Computed values

According to DFT (r2SCAN), Ca2FeNiO5 (space group Ima2, no. 46) has a net magnetization of 0.7 μB/atom. At the vdW-DF-C09 level, HfVTi2O8 (space group Cmmm, no. 65) (+1.6% uniaxial deformation along [100]) shows a net magnetization of 0.1 μB/atom. According to DFT (r2SCAN), Cs2AgVO4 (space group Cmc21, no. 36) has a net magnetization of 0.0 μB/atom. According to WC, Bi2AlFeO6 (space group R3, no. 146) (+3% uniaxial deformation along [0001]) (remark: not the ground state) has a net magnetization of 0.5 μB/atom. According to PBEsol0, SrCu2B2O6 (space group I4/mcm, no. 140) (remark: not the ground state) has a net magnetization of 0.2 μB/atom. According to DFT (r2SCAN), FePtNi2 (space group Cmmm, no. 65) has a net magnetization of 1.2 μB/atom. At the DFT-PBEsol level, HfCrN2 (space group P-3m1) shows a net magnetization of 0.6 μB/atom. At the AM05 level, MnFe3 (space group Cmmm) shows a net magnetization of 1.8 μB/atom.